Computed values

LaRhSe (space group P213, #198) by r2SCAN+rVV10 (remark: the crystal is unstable) -> energy to give off solid Se -1.31 eV per Se atom
RbIn3Al4Se8 (space group P1) by r2SCAN+rVV10 (remark: the crystal is unstable) -> energy to give off solid Se 1.57 eV per Se atom
γ-InSe (space group R3m) by r2SCAN+rVV10 -> energy to give off solid Se 1.31 eV per Se atom
Cd4TeSe3 (space group P-4m2, #115) by r2SCAN+rVV10 -> energy to give off solid Se 1.43 eV per Se atom
ScSiSe (space group P-3m1) by r2SCAN+rVV10 (remark: the crystal is unstable) -> energy to give off solid Se 1.36 eV per Se atom